Computed values

Task: estimate the DFT-r2SCAN result for an O atom (bonded to 1 In and 3 Ga; to 1 In and 2 Ga without the defect; 3.15 Å from the defect) at an O vacancy (charge +2; the missing O was bonded to 1 In, 2 Ga and 1 Zn; nearest metals Ga at 2.1 Å, In at 2.2 Å, Ga at 2.3 Å, Zn at 2.4 Å and Ga at 3.6 Å) in InGaZnO$_{4}$ (amorphous, quench rate = 270 K/ps) (remark: such values missed their lab check; a learned potential made the glass; the sign means little, as η is near 1).
Answer: C_Q (e²qQ/h) of ¹⁷O -2.56 MHz and EFG tensor asymmetry 0.91